{"compound": "TaSi2", "space_group": "No. 180", "system": "slip along [0001] on the (01-10) plane, between atomic planes 0.66 Å apart", "method": "PBEsol on r2SCAN geometries", "remark": "not checked against measurements", "unstable stacking energy, atoms relaxed only perpendicular to the fault plane [mJ/m²]": 3216}
{"compound": "Ru", "space_group": "Fm-3m", "system": "slip by 1/6[11-2] on (111), under 2% compressive biaxial strain in the plane", "method": "LDA on r2SCAN geometries", "remark": "not checked against measurements", "unstable stacking energy, atoms relaxed only perpendicular to the fault plane [mJ/m²]": 667, "generalized stacking fault energy (GSFE) at the end of the slip path, relaxed only normal to the fault plane [mJ/m²]": -440}
{"compound": "Ga2O3", "space_group": "No. 12", "system": "slip along [010] on the (001) plane, between atomic planes 0.72 Å apart, axes b < c < a", "method": "HSE06 on r2SCAN geometries", "remark": "not checked against measurements", "unstable stacking energy, atoms relaxed only perpendicular to the fault plane [mJ/m²]": 521}
{"compound": "ZnTe", "space_group": "No. 216", "system": "1/6[11-2](111) slip, in the glide set, under 2% compressive biaxial strain in the plane", "method": "PBEsol on r2SCAN geometries", "remark": "not checked against measurements", "unstable stacking energy, atoms relaxed only perpendicular to the fault plane [mJ/m²]": 715, "generalized stacking fault energy (GSFE) at the end of the slip path, relaxed only normal to the fault plane [mJ/m²]": 18.3}
{"compound": "CdSe", "space_group": "No. 186", "system": "1/3[2-1-10](0001) slip, in the shuffle set", "method": "LDA on r2SCAN geometries", "remark": "not checked against measurements", "γ_usf, relaxed parallel as well as perpendicular to the slip plane [mJ/m²]": 404}
{"compound": "PbS", "space_group": "No. 225", "system": "1/2[1-10](111) slip", "method": "PBEsol on r2SCAN geometries", "remark": "not checked against measurements; the crystal is soft or unstable, so it depends on the cell's height", "γ_usf, relaxed parallel as well as perpendicular to the slip plane [mJ/m²]": 358}
{"compound": "HfSi2", "space_group": "No. 63", "system": "slip along [100] on the (001) plane, between atomic planes 1.82 Å apart, axes c < a < b", "method": "LDA on r2SCAN geometries", "remark": "not checked against measurements", "γ_usf, relaxed parallel as well as perpendicular to the slip plane [mJ/m²]": 1452}
{"compound": "BAs", "space_group": "No. 216", "system": "1/2[1-10](111) slip, in the shuffle set, with 10×10²⁰ free holes per cm³", "method": "LDA on r2SCAN geometries", "remark": "not checked against measurements", "γ_usf, relaxed parallel as well as perpendicular to the slip plane [mJ/m²]": 2781}
{"compound": "NiAl", "space_group": "No. 221", "system": "1/2[1-11](110) slip, under 3% tensile strain along the plane's normal, counting the work against that constant stress", "method": "r2SCAN meta-GGA", "remark": "not checked against measurements", "unstable stacking energy, atoms relaxed only perpendicular to the fault plane [mJ/m²]": 788, "u_max/u_slip on the γ-line, with relaxation only perpendicular to the slip plane": 0.6, "τ_max (relaxed only along the normal) [GPa]": 8.85, "generalized stacking fault energy (GSFE) at the end of the slip path, relaxed only normal to the fault plane [mJ/m²]": 669}
{"compound": "GaN", "space_group": "No. 186", "system": "1/3[-12-10](10-10) slip, between atomic planes 1.84 Å apart, with 10×10²⁰ free electrons per cm³", "method": "PBEsol on r2SCAN geometries", "remark": "not checked against measurements", "unstable stacking energy, atoms relaxed only perpendicular to the fault plane [mJ/m²]": 2299}
{"compound": "InP", "space_group": "No. 186", "system": "1/3[1-100](0001) slip, in the glide set", "method": "PBEsol on r2SCAN geometries", "remark": "not checked against measurements", "unstable stacking energy, atoms relaxed only perpendicular to the fault plane [mJ/m²]": 1101, "generalized stacking fault energy (GSFE) at the end of the slip path, relaxed only normal to the fault plane [mJ/m²]": -5.5}
{"compound": "ZnO", "space_group": "No. 186", "system": "1/3[1-100](0001) slip, in the glide set, with 2×10²⁰ free electrons per cm³", "method": "PBEsol on r2SCAN geometries", "remark": "not checked against measurements", "unstable stacking energy, atoms relaxed only perpendicular to the fault plane [mJ/m²]": 952, "generalized stacking fault energy (GSFE) at the end of the slip path, relaxed only normal to the fault plane [mJ/m²]": 52.4}
{"compound": "Ag", "space_group": "No. 225", "system": "1/6[11-2](111) slip", "method": "LDA on r2SCAN geometries", "remark": "not checked against measurements", "unstable stacking energy, atoms relaxed only perpendicular to the fault plane [mJ/m²]": 131, "generalized stacking fault energy (GSFE) at the end of the slip path, relaxed only normal to the fault plane [mJ/m²]": 29.3}
{"compound": "Ti", "space_group": "No. 194", "system": "1/3[1-100](0001) slip, under 2% tensile biaxial strain in the plane", "method": "PBEsol on r2SCAN geometries", "remark": "not checked against measurements", "unstable stacking energy, atoms relaxed only perpendicular to the fault plane [mJ/m²]": 431, "generalized stacking fault energy (GSFE) at the end of the slip path, relaxed only normal to the fault plane [mJ/m²]": 343}
{"compound": "TiGe2", "space_group": "Fddd", "system": "slip by 1/2[1-10] on (001), between atomic planes 2.19 Å apart, axes b < a < c", "method": "PBEsol on r2SCAN geometries", "remark": "not checked against measurements", "unstable stacking energy, atoms relaxed only perpendicular to the fault plane [mJ/m²]": 1210}
{"compound": "GaP", "space_group": "No. 186", "system": "1/3[-12-10](10-10) slip, between atomic planes 2.22 Å apart", "method": "LDA on r2SCAN geometries", "remark": "not checked against measurements", "γ_usf, relaxed parallel as well as perpendicular to the slip plane [mJ/m²]": 1374}
{"compound": "Os", "space_group": "P63/mmc", "system": "slip by 1/3[1-100] on (0001), under 2% tensile biaxial strain in the plane", "method": "PBEsol on r2SCAN geometries", "remark": "not checked against measurements", "unstable stacking energy, atoms relaxed only perpendicular to the fault plane [mJ/m²]": 1393, "generalized stacking fault energy (GSFE) at the end of the slip path, relaxed only normal to the fault plane [mJ/m²]": 876}
{"compound": "AlSb", "space_group": "No. 216", "system": "1/6[11-2](111) slip, in the glide set, with 10×10²⁰ free holes per cm³", "method": "r2SCAN meta-GGA", "remark": "not checked against measurements", "unstable stacking energy, atoms relaxed only perpendicular to the fault plane [mJ/m²]": 845, "u_max/u_slip on the γ-line, with relaxation only perpendicular to the slip plane": 0.5, "τ_max (relaxed only along the normal) [GPa]": 10.86, "generalized stacking fault energy (GSFE) at the end of the slip path, relaxed only normal to the fault plane [mJ/m²]": 23.9}
{"compound": "CdTe", "space_group": "No. 216", "system": "1/2[1-10](111) slip, in the shuffle set, with 10×10²⁰ free electrons per cm³", "method": "PBEsol on r2SCAN geometries", "remark": "not checked against measurements", "γ_usf, relaxed parallel as well as perpendicular to the slip plane [mJ/m²]": 202}
{"compound": "PdSi", "space_group": "No. 62", "system": "slip along [010] on the (101) plane, between atomic planes 1.55 Å apart, axes b < a < c", "method": "RPBE on r2SCAN geometries", "remark": "not checked against measurements", "γ_usf, relaxed parallel as well as perpendicular to the slip plane [mJ/m²]": 815}
{"compound": "ZnS", "space_group": "No. 216", "system": "1/6[11-2](111) slip, in the glide set, with 10×10²⁰ free holes per cm³", "method": "r2SCAN meta-GGA", "remark": "not checked against measurements", "unstable stacking energy, atoms relaxed only perpendicular to the fault plane [mJ/m²]": 707, "u_max/u_slip on the γ-line, with relaxation only perpendicular to the slip plane": 0.5, "τ_max (relaxed only along the normal) [GPa]": 11.01, "generalized stacking fault energy (GSFE) at the end of the slip path, relaxed only normal to the fault plane [mJ/m²]": 13.6}
{"compound": "Pd", "space_group": "Fm-3m", "system": "slip by 1/6[11-2] on (111), beside an intrinsic fault, as in twinning", "method": "LDA on r2SCAN geometries", "remark": "not checked against measurements", "unstable stacking energy measured from the perfect lattice, with relaxation only perpendicular to the slip plane [mJ/m²]": 348, "generalized stacking fault energy (GSFE) at the end of the slip path, referenced to the perfect crystal, relaxed only normal to the fault plane [mJ/m²]": 175}
{"compound": "InSb", "space_group": "No. 216", "system": "1/2[110](001) slip, between atomic planes 1.64 Å apart", "method": "LDA on r2SCAN geometries", "remark": "not checked against measurements", "unstable stacking energy, atoms relaxed only perpendicular to the fault plane [mJ/m²]": 1049}
{"compound": "GaAs", "space_group": "No. 186", "system": "1/3[2-1-10](0001) slip, in the shuffle set", "method": "HSE06 on r2SCAN geometries", "remark": "not checked against measurements; the cell has little or no gap", "unstable stacking energy, atoms relaxed only perpendicular to the fault plane [mJ/m²]": 1363}